Computed values

(11-20)-oriented SnPb2SSe2 surface (P-3m1, #164), 4.2-Å-thick slab; HSE06; calculated energy gap: 1.89 eV
RuMo4Ti3N8 (Cm, #8), neutral missing N atom (site 3 of 8), supercell of 32 atoms; r2SCAN+D3(BJ)+SOC; DOS near EF (about ±0.4 eV): 0.384 states/eV per atom
(11-20)-oriented TiSi2C3 surface (P3m1, #156), 6.3-Å-thick slab; r2SCAN; avg. NN distance rNN: 1.848 Å; film thickness (nucleus to nucleus): 5.017 Å; closest atom–atom distance: 1.794 Å
SnSc6GeS4 (C2/m, #12); PET-OMat-S (machine-learned potential); bulk modulus K: 85 GPa
Pd3AsSe (C2/m), (001) surface, 6.4 Å film; HSE06; DOS near EF (about ±0.2 eV): 0.499 states/eV per atom
BiSc4Se3 (I4/mmm, #139); MS0; DOS near EF (about ±0.4 eV): 0.556 states/eV per atom
Pu2TaRh9 (P-3m1), (0001) surface, 6.8 Å film; LDA; DOS near EF (about ±0.2 eV): 2.750 states/eV per atom
calcium pyrovanadate (Ca2V2O7) (C2/m, #12); PBEsol (remark: without LO-TO splitting); highest-frequency Γ mode without LO–TO splitting: 921 cm-1
ScRh4Ga3 (R-3m); PBEsol; cell volume per atom: 14.0 Å3/atom
Pt2YB (P3212, #153), substitutional Pd impurity at the Pt site, 1/18 substitution; PBEsol; substitution energy: 0.46 eV
SnPd2SrAs (Cmme, #67); AM05; DOS near EF (about ±0.4 eV): 0.492 states/eV per atom
(010)-oriented Bi3SbTe6 surface (P21/m, #11), 4.3-Å-thick slab; LDA (remark: doubtful: it includes the strain energy of another functional's geometry); E_surf: 0.33 J m⁻²
In3AsSb2 (Cm, #8), neutral interstitial Sb, supercell of 24 atoms; PBEsol; displacement d_max of the most displaced host atom: 1.504 Å
TaMn5Al4 (P4/mmm); MACE-MPA-0 (machine-learned potential); lowest ω_opt(Γ) (< 0 if imaginary): 77.97 cm-1
(010)-oriented Ni3PdCo surface (Cm, #8), 3.8-Å-thick slab; PBEsol; E_surf: 2.44 J m⁻²
NiSn2F6, substitutional Cr impurity at the Ni site in a sheet, 1/4 substitution; PBEsol; total spin magnetic moment of the cell: 8 Bohr magnetons; largest on-site spin moment: 2.493 Bohr magnetons
(10-10)-oriented In3AuNi2Y3 surface (P-62m, #189), 13.0-Å-thick slab; HSE06 (remark: doubtful); DOS near EF (about ±0.2 eV): 0.490 states/eV per atom
Pb5SSe3Te (Cm); HISS; calculated minimum direct band gap: 1.033 eV
Sn4Au5Cu, film with its surfaces parallel to the (110) planes, ~12 Å thick, outermost Sn replaced by In; HSE06; calculated energy gap: 0.00 eV
molybdenum diphosphide (MoP2) (Cmc21, #36), substitutional Cr impurity at the Mo site, 1/12 substitution; optB86b-vdW (remark: doubtful: it includes the strain energy of another functional's geometry); substitution energy: 0.59 eV
InPt2ScSr (I-4m2, #119), substitutional Cd impurity at the In site, 1/5 substitution; PBEsol; DOS near EF (about ±0.4 eV): 0.637 states/eV per atom
(101)-oriented Pd2NbZr3 surface (P4/mmm, #123), 12.7-Å-thick slab; PBEsol; work function Φ: 3.97 eV
(110)-oriented AlMn2Mo surface (Fm-3m, #225), 6.2-Å-thick slab; PBEsol+DMFT; calculated energy gap: 0.00 eV
(11-20)-oriented InHf4C2As surface (P-6m2, #187), 8.3-Å-thick slab; r2SCAN+SOC; DOS near EF (about ±0.2 eV): 0.432 states/eV per atom